First-principles data

crystal & symmetry & case & theory & remark & result \\
\hline
InGaTe$_{2}$ & - & neutral antisite Te on the Ga sublattice (Te$_{\mathrm{Ga}}$) in a sheet, 36-atom supercell & PBEsol & doubtful & computed maximum gap around the Fermi energy 0.395 eV \\
ZrTiAs2TeSe & Imm2 & - & r2SCAN & - & mean nearest-neighbour (NN) distance of selenium for a coordination number of 4 2.838 Å \\
Li$_{3}$VS$_{3}$Se & R3m & - & LDA & - & computed band gap 1.71 eV \\
Al$_{2}$SSe$_{2}$(100) surface & Imm2 & t$_{film}$ = 11.4 Å & LDA & - & electron affinity (EA) 4.08 eV \\
RuIrCu$_{2}$Al$_{8}$ & C222 & Pb atom occupying an Al lattice site (Pb$_{\mathrm{Al}}$) (next to 11 Al, 2 Cu, 1 Ir and 1 Ru), 1/24 substitution & r2SCAN & - & ΔE$_{sub}$ 1.44 eV \\
ScHf2N3 & P-3m1 & (10-10) surface, 13.7 Å film & r2SCAN & - & specific surface energy 3.08 J m-2 \\
Cu$_{2}$ZnSiSe$_{2}$Te$_{2}$ & C2 & - & TM & doubtful: it includes the strain energy of another functional's geometry & formation energy -0.18 eV per atom \\
In4Ga4As5Sb3 & Amm2 & - & HSE06 & - & computed maximum gap around the Fermi energy 0.311 eV; computed E$_{LUMO}$ − E$_{HOMO}$ 0.311 eV \\